1. WS₂ (Pa-3, no. 205), P = 0.5 GPa: GFN1-xTB (tight binding) theoretical band gap E_g 0.00 eV [experimental value: WS2 (2H, P63/mmc) at ambient pressure: band gap = 1.3 eV (indirect)]
2. Hf₂MnNi (P4/mmm, no. 123), in the unit cell of Hf₂RuNi: DFT (PBEsol) theoretical band gap E_g 0.00 eV